DFT results

At the r²SCAN level, Sn₂AuCu₂ (P3m1) shows an enthalpy of formation of 0.06 eV per atom.
According to PET-OMat-S (machine-learned potential), Al₃Cu₂Ti (P4/mmm) has an enthalpy of formation of -0.28 eV per atom.
At the r2SCAN+SOC level, RaSnCl5F (Cm) shows an enthalpy of formation of -2.06 eV per atom.
According to SevenNet-l3i5 (machine-learned potential), Ag₂LaGeSi (I4mm) has an enthalpy of formation of -0.47 eV per atom.
At the PBEsol level, Ba₄PN (P2/m) shows an enthalpy of formation of -0.64 eV per atom.
At the HSE06 level, Ga₂V₃TaC₂ (P3m1) shows an enthalpy of formation of -0.62 eV per atom.
At the SevenNet-l3i5 (machine-learned potential) level, BiLaO₄ (I4₁/a) shows an enthalpy of formation of -1.98 eV per atom.
According to PBEsol, InCu₄Y (F-43m) has an enthalpy of formation of -0.30 eV per atom.
At the r²SCAN level, CuAuAsO₄ (I-4) shows an enthalpy of formation of -0.70 eV per atom.
According to PBEsol, Y₆TeO₁₂ (R-3) has an enthalpy of formation of -3.21 eV per atom.
At the PBEsol level, In2Ga2SbAs3 (P3m1) shows an enthalpy of formation of -0.18 eV per atom.
According to r²SCAN, YRbSeTe (R3m) has an enthalpy of formation of -1.85 eV per atom.
At the r²SCAN level, PdRu₂W (P4/mmm) shows an enthalpy of formation of 0.02 eV per atom.
At the r2SCAN+rVV10 level, Si3C (P63mc) shows an enthalpy of formation of 0.28 eV per atom.
According to LAK, HfCaSb₂ (R3m) (remark: doubtful: it includes the strain energy of another functional's geometry) has an enthalpy of formation of -0.67 eV per atom.
At the r2SCAN+SOC level, Al₂Sc₂InYN₆ (Cm) shows an enthalpy of formation of -1.37 eV per atom.
At the HSE06 level, GaPd₂AlSr (I-4m2) shows an enthalpy of formation of -0.79 eV per atom.
At the PBEsol level, RuWNb₂C₄ (P3m1) shows an enthalpy of formation of -0.04 eV per atom.
According to r2SCAN+D4+SOC, CdSiF₆ (R-3) has an enthalpy of formation of -3.11 eV per atom.
According to HSE06, RhCu7 (Fm-3m) has an enthalpy of formation of -0.01 eV per atom.
According to PBEsol, Mn₂TaS₆ (C2/m) (remark: doubtful: it includes the strain energy of another functional's geometry) has an enthalpy of formation of -0.86 eV per atom.
At the HSE06 level, BiTlLi₂O₄ (I-42m) shows an enthalpy of formation of -1.25 eV per atom.
When BaN6 (P21/m) is measured, the formation enthalpy is -22.2 kJ/mol (298 K). According to MACE-MPA-0+D3(BJ) (machine-learned potential), barium azide (BaN₆) (Fddd) has an enthalpy of formation of -0.33 eV per atom.
At the r²SCAN level, Y₂AsTe (R-3m) shows an enthalpy of formation of -1.78 eV per atom.
According to HSE06, AlGa₂In₂As₅ (I-4m2) has an enthalpy of formation of -0.44 eV per atom.
At the SevenNet-l3i5 (machine-learned potential) level, ZnCoRuTa (F-43m) shows an enthalpy of formation of -0.31 eV per atom.
According to LDA, CrMgH₆ (R-3) (remark: doubtful: it includes the strain energy of another functional's geometry) has an enthalpy of formation of 0.11 eV per atom.
At the PBEsol+SOC level, IrRbTe₂ (P6₃/mmc) (remark: doubtful: it includes the strain energy of another functional's geometry) shows an enthalpy of formation of -0.48 eV per atom.
At the PBEsol level, ZrTa2W3 (P4/mmm) shows an enthalpy of formation of 0.02 eV per atom.
According to PET-OMAD-S (machine-learned potential), CaLiRbSe₂ (I-4m2) has an enthalpy of formation of -1.41 eV per atom.
According to r2SCAN+D4, AgSe2O5 (C2/c) has an enthalpy of formation of -0.65 eV per atom.
At the r²SCAN level, Mo4Cu (I4/m) shows an enthalpy of formation of 0.24 eV per atom.